Simulation summary

crystal  theory  Hirshfeld charge on the Ti in the product [e]  Hirshfeld charge on the Si in the product [e]
the gas-phase insertion Ti(CH3)2Cp2 + SiCl2 → Ti(SiCl2CH3)(CH3)Cp2  ωB97X-D3(BJ)  0.23  0.23